Formula & System & Functional & Remark & Estimated asymptotic outward kinetic energy of AsCl for an initial recoil energy of 6.19 eV [eV] & Estimated asymptotic outward kinetic energy of AsCl for an initial recoil energy of 6.774 eV [eV] \\
\hline
initially bare GaAs(110), then modified (added Cl: 1.5 per nm²) & recoil ejection of AsCl from the surface, kick along the outward normal to the group AsCl as a whole, which has 3 As-Ga bonds to the surface and whose As lies 1.99 Å below the highest atom, 1.35 nm² cell at 0 K & r²SCAN molecular dynamics & not checked against measurements & 0.14 & 0.97 \\